Calculated properties

tetragonal tungsten triselenide [P-421m] / r2SCAN+rVV10 (remark: doubtful: it includes the strain energy of another functional's geometry) / energy difference ΔE with respect to the P4/mbm phase 233.3 meV atom⁻¹